Computed values

Task: estimate the HSE06 ΔSCF on r²SCAN+rVV10 geometries result for a V atom (in Cl3V; bonded to 3 Cl, and to 2 O of the surface) of the adsorbed product of the step O-H* + VCl4 → O-VCl3* + HCl on α-cristobalite SiO2(101) with 4.9 single silanols per nm² (coverage 0.61 per nm²) (remark: not checked against measurements; the product may have lower forms; less sure, as electrons probably drifted into a level that the hole pulls down; about the mean of a spin-split line; less sure for a transition metal in a compound).
Answer: core-level V 2p3/2 binding-energy shift (relative to V bonded to O and 3 Cl in gaseous VOCl3) -1.88 eV